Calculated properties

compound & space group & system & method & isomer shift against NpAl2 (Np) [mm/s] \\
\hline
Cs$_{2}$Pt$_{3}$NpS$_{6}$ & Fmmm & 237Np Mössbauer spectrum & r2SCAN+rVV10 & -1 \\
K$_{3}$Ac$_{2}$NpSe$_{6}$ & C2/m & 237Np Mössbauer spectrum & r2SCAN+rVV10 & 26 \\
Mg2PaNpO8 & Cmmm & 237Np Mössbauer spectrum & r2SCAN meta-GGA & -80 \\
AgNpH$_{2}$Cl$_{8}$ & P-1 & 237Np Mössbauer spectrum & r2SCAN+rVV10 & -24 \\
Sr$_{2}$CoNpO$_{6}$ & P2$_{1}$/c & 237Np Mössbauer spectrum & r2SCAN meta-GGA & -60 \\
TlMnNpSe$_{3}$ & P2$_{1}$/m & 237Np Mössbauer spectrum & r2SCAN+rVV10 & 20 \\
Tl$_{2}$NpSnS$_{4}$ & P2/m & 237Np Mössbauer spectrum & r2SCAN+rVV10 & -1 \\
Ac$_{2}$PaNpN$_{6}$ & P2$_{1}$/c & 237Np Mössbauer spectrum & r2SCAN meta-GGA & -72 \\